Computed values

PBE gives α-GaPO₄ (+1.5% biaxial strain in the (0001) plane, other dimensions held) an E_strained − E_unstrained of 0.911 meV atom⁻¹ and an average in-plane normal stress (+ tensile, − compressive) of 1.129 GPa.
MACE-MPA-0 (machine-learned potential) gives Mg₂TiGeO₆ [R3, no. 146] (-0.5% biaxial strain in the (0001) plane) an E_strained − E_unstrained of 0.623 meV atom⁻¹ and an average in-plane normal stress (+ tensile, − compressive) of -1.962 GPa.
GFN1-xTB (tight binding) predicts that Ag₂ClBr [Imma, no. 74] (+1.2% biaxial strain in the (001) plane) has an E_strained − E_unstrained of 0.913 meV atom⁻¹ and an average in-plane normal stress (+ tensile, − compressive) of 0.526 GPa.
PBE predicts that Al₂PAs [R3m, no. 160] (-0.75% biaxial strain in the (0001) plane) has an E_strained − E_unstrained of 1.367 meV atom⁻¹ and an average in-plane normal stress (+ tensile, − compressive) of -1.289 GPa.
PET-MAD-S 1.6 (machine-learned potential) gives TiO₂ [Fd-3m, no. 227] (-0.8% uniaxial strain along [001]) an E_strained − E_unstrained of 0.153 meV atom⁻¹ and an applied uniaxial stress (σ > 0 for tension) of -0.238 GPa.
GFN1-xTB (tight binding) predicts that In2Al3P3As2 [R3m] (+2.4% biaxial strain in the (0001) plane, other dimensions held) has an E_strained − E_unstrained of 12.13 meV atom⁻¹ and an average in-plane normal stress (+ tensile, − compressive) of 3.306 GPa.
GFN1-xTB (tight binding) gives Ti [Fm-3m, no. 225] (+3% biaxial strain in the (110) plane) an E_strained − E_unstrained of 26.73 meV atom⁻¹ and an average in-plane normal stress (+ tensile, − compressive) of 7.001 GPa.
PET-OMAD-S (machine-learned potential) predicts that an atomically thin sheet of PdNb₂Te₆ (-1.5% biaxial strain in its plane) has an E_strained − E_unstrained of 3.109 meV atom⁻¹ and an avg. in-plane σ2D (tension > 0) of -0.866 N/m.
PBEsol predicts that HfZr₃N₄ [R-3m, no. 166] (-2.25% uniaxial strain along [0001], other dimensions held) (remark: doubtful) has an E_strained − E_unstrained of 8.861 meV atom⁻¹.
PET-OMat-S (machine-learned potential) gives Zn₇S₄Se₃ [R3m, no. 160] (-0.75% biaxial strain in the (0001) plane) an E_strained − E_unstrained of 1.003 meV atom⁻¹ and an average in-plane normal stress (+ tensile, − compressive) of -1.007 GPa.
PET-OMat-S (machine-learned potential) gives L12 Fe3Ni [Pm-3m] (-3.6% biaxial strain in the (111) plane, other dimensions held) an E_strained − E_unstrained of 47.53 meV atom⁻¹ and an average in-plane normal stress (+ tensile, − compressive) of -26.66 GPa.
PET-OMat-S (machine-learned potential) gives CrPt2CoO4 [P-1] (+2.4% biaxial strain in the (010) plane) an E_strained − E_unstrained of 15.60 meV atom⁻¹ and an average in-plane normal stress (+ tensile, − compressive) of 9.025 GPa.